Simulation summary

According to r2SCAN meta-GGA, bcc Mo(100) with 8.2 H atoms per nm², deposited at random and annealed (mean of 2 samples, 159 Å² surface cell) (remark: not checked against measurements; the bare face reconstructs in this cell) has a fraction of reflected electrons with conserved in-plane wavevector of 0.65 and a fraction of electrons reflected into a different band of 0.46.